amorphous form of InGaZnO4, O atom (bonded to 2 In, 1 Ga and 1 Zn; 2.92 Å from the defect) at an O vacancy holding one H (charge +1; as H on metal; the missing O was bonded to 3 In and 1 Ga; nearest metals In at 2.2 Å, Ga at 2.3 Å, In at 2.3 Å, In at 2.7 Å and Ga at 3.6 Å) / DFT (r2SCAN) (remark: such values missed their lab check; a learned potential made the glass) / ¹⁷O C_Q: -3.48 MHz / EFG tensor asymmetry: 0.37